Calculated properties

formula	space group	system	functional	volume [Å^3/atom]
As2Ca2FePt	No. 26	-	PBE	21.2
Al2O6PbZr	No. 155	-	r²SCAN	10.5
stannite CdCu2SiTe4	-	+2.4% [110] uniaxial strain	PET-OMAD-S (machine-learned potential)	27.7
GaSi2Sr	No. 123	pressure: 0.5 GPa	PBE	20.9
HgS4Se2Zn5	No. 8	(001) plane strained biaxially by +1.5%	r²SCAN	22.0
Cs2NiAuF6	Fm-3m	-	CHGNet 0.3.0 (machine-learned potential)	17.0
AlC3Hf5Si	No. 160	(0001) plane strained biaxially by +1%	SevenNet-0 (machine-learned potential)	15.7
AsF6Li	No. 148	-	PBEsol	12.0
MgZnAl4O8	F-43m	+3.6% biaxial strain in the (001) plane	rigid-ion Morse (force field)	9.5
HgSeSnTe	No. 6	-	rVV10	29.4
Co6O13Sr4	No. 42	-	PBE+U	17.2
GePb	No. 216	-1.6% [111] uniaxial strain	PBEsol	31.1